At the TASK level, Sn on Ga's site near the interface of amorphous Al2O3 on β-Ga2O3(-201) (2.3 Å into the β-Ga2O3 from interface 1) (remark: one site in one model; shallow levels aren't counted) shows a stable charge across the gap of β-Ga2O3 of 1 e.